| Compound | Space group | Case | Theory | Remark | Result | observed |
|---|---|---|---|---|---|---|
| TiO₂(B) | - | (100)-oriented surface, 11.8 Å slab | SevenNet-l3i5 (machine-learned potential) | - | surface energy 0.7 J/m² | TiO2 (rutile, P42/mnm): mean surface energy 2.2 J/m² (calorimetry) |
| AgFeAs | P4/nmm, tetragonal | (001)-oriented surface, 18.0 Å slab | PBE | doubtful: it includes the strain energy of another functional's geometry | surface energy 0.7 J/m² | - |
| SnPb5C2Ge4 | C2 | - | PET-OMAD-S (machine-learned potential) | - | formation energy per atom 0.7 eV/atom | - |
| FePt₂Ni | P4/mmm, tetragonal | (110)-oriented surface, 5.8 Å slab | PBE | - | mean NN distance 2.626 Å; distance between the top and bottom atomic planes of the slab 3.774 Å; separation of the closest pair of atoms 2.607 Å | - |
| Ba₂ZrHfO₆ | P4/mmm, tetragonal | neutral vacancy on the Ba sublattice, 30-atom host supercell, chemical potentials taken from the elemental phases | PBE | - | defect formation energy 8.1 eV | - |
| Ga6TeS5 | - | sheet | PBE+D3 | doubtful | EA 4.2 eV | - |
| In₃Al₃AsSb₅ | Pm, monoclinic | neutral vacancy on the Al sublattice (next to 4 Sb), 24-atom simulation cell | PBEsol | - | mean radial displacement of the defect's first coordination shell (positive outward) -0.316 Å; largest displacement of a host atom 0.738 Å | - |
| TiSiN₂O | P2₁, monoclinic | - | PBE | - | G_VRH 47.22 GPa; E_VRH 123.6 GPa; highest Γ-point phonon frequency of the simulation cell 928.3 cm-1; VRH Poisson's ratio 0.308; aggregate compressional wave velocity VP 7.849 km/s; aggregate shear-wave velocity VS 4.130 km/s | - |
| beta-GaSe | P63/mmc | sheet, 2 layers | r2SCAN+D3(BJ) | - | cleaving energy 0.3 J/m² | - |
| MgO | - | (110)-oriented surface, 6.0 Å slab | PBEsol | - | ionisation energy 4.7 eV | MgO (Fm-3m): ionisation energy 6.7 eV (MIES) |
| TaTiC₂ | P4/mmm, tetragonal | - | PBE | - | atomic volume 11 Å^3/atom | - |
| GaAlAsSb | P3m1, trigonal | O substitutional on As (next to 4 Al), 25% O-doped | HSEsol | - | calculated occupied-unoccupied gap 0.000 eV | - |
| Zn₅SSe₄ | R3m, rhombohedral | (112̄0)-oriented surface, 6.0 Å slab | PBE | - | mean NN distance 2.395 Å; distance between the top and bottom atomic planes of the slab 4.377 Å; separation of the closest pair of atoms 2.282 Å | - |
| BN | - | thin (110)-oriented layer, ~9 Å thick, outermost B replaced by Al | HSE06@PBE | - | calculated Eg (direct) 1.410 eV | - |
| C | Fd3̄m, cubic | (111)-oriented surface, hydrogen-terminated film, 6.2 Å thick | HSE06@PBE | - | ionisation energy 4.4 eV | - |
| Ga2Al3P2As3 | R3m | (11-20) surface, 7.9 Å film | PBEsol | - | surface energy 0.8 J/m² | - |
| RbAu | Pm-3m | (110) surface, 14.8 Å film | RPBE | - | EA 2.6 eV | - |
| W₂S₃Se | P3m1, trigonal | neutral H interstitial, 24-atom simulation cell | PBE | - | calculated largest spacing between adjacent energy levels near the Fermi level 0.519 eV; calculated occupied-unoccupied gap 0.000 eV | - |
| RbBr | Immm, orthorhombic | Ba substitutional on Rb, 1-in-16 doping, with +3% equibiaxial strain parallel to (110) | LDA | - | calculated largest spacing between adjacent energy levels near the Fermi level 3.584 eV; calculated occupied-unoccupied gap 0.000 eV | undoped RbBr (rock salt, Fm-3m): band gap 7.2 eV (mostly low-temperature values) |
| L12 TaCo₃ | Pm3̄m, cubic | (111)-oriented surface, 8.4 Å slab | EAM (force field) | - | surface energy 2.1 J/m² | - |
| WMoS₂Se₂ | Cm, monoclinic | two-dimensional structure, 2-layer stack | LDA | doubtful | ionisation energy 5.0 eV | - |
| Hf2TiC3 | P-3m1 | - | r2SCAN | - | lattice constant a 3.216 Å; c 7.844 Å; ρ 10.42 g/cm^3; mean NN distance 2.260 Å; separation of the closest pair of atoms 2.227 Å | - |
| VTaO4 | I-4m2 | (100) surface, 3.9 Å film | PBEsol | - | work function 4.6 eV | - |
| FePdPb₄ | I422, tetragonal | - | EAM (force field) | doubtful: it relaxed to a cell whose proportions differ from the given one's by over 8% | second-order elastic constant C44 18.52 GPa | - |
| KLiMnO2 | C2/m | - | LDA | - | maximum spin magnetic moment on a single atom 4.158 μ_B | - |
| KTl2Li3I3Br3 | Cm | - | PBEsol | - | ρ 5.050 g/cm^3; mean NN distance 2.972 Å; lattice constant a 7.408 Å; cell length b 12.83 Å; c 7.928 Å; β angle of the conventional unit cell 108.1 deg | - |
| TiNb4AlC2 | P-6m2 | Cd substituting for Al, 1 in 4 | PBE | doubtful: it includes the strain energy of another functional's geometry | ΔE_sub 1.2 eV | - |
| PdNiSi₂ | P4mm, tetragonal | (110)-oriented surface, 6.8 Å slab | PBE | - | mean density of states in a window of roughly ±0.2 eV centred on EF 0.329 states/eV per atom | - |
| Ga₂Al₂P₃As | Cm, monoclinic | (010)-oriented surface, 5.9 Å slab | PET-OMat-S (machine-learned potential) | - | surface energy 0.8 J/m² | - |
| Mg4ZnO5 | R-3m | In substituting for Zn, 1 in 4 | PBE | - | lattice constant a 3.046 Å; c 37.45 Å; ⟨dNN⟩ (dopant site, 6-fold coordination) 2.251 Å; per-atom volume change ΔV/V0 3.068 % | - |
| BeZn | R3̄m, rhombohedral | - | SCAN | - | mean density of states in a window of roughly ±0.4 eV centred on EF 0.170 states/eV per atom | - |
| wurtzite AlP | P6₃mc, hexagonal | (112̄0)-oriented surface, 7.7 Å slab | PBEsol | - | surface energy 0.9 J/m² | - |